## MgZnSiGeO6 (#146), ε_[0001] = -0.5%, uniaxial
RPBE results
remark: doubtful
hole mass (harmonic mean over directions): 2.774 m_e

## Cs4HgCdTe2 (#166), +2% equibiaxial strain in (0001), other strain components zero
DFT (PBE) results
remark: doubtful
hole mass (harmonic mean over directions): 0.925 m_e

## GeHf5N8 (#6)
revPBE results
remark: doubtful
hole mass (harmonic mean over directions): 1.743 m_e

## InGaAlN3 (#44)
DFT (PBE) results
hole mass (harmonic mean over directions): 0.341 m_e
shear modulus (Hill average): 83.93 GPa
Young's modulus (Hill average): 213.7 GPa
Poisson's ratio (Hill average): 0.273
Vickers hardness (empirical estimate): 12.67 GPa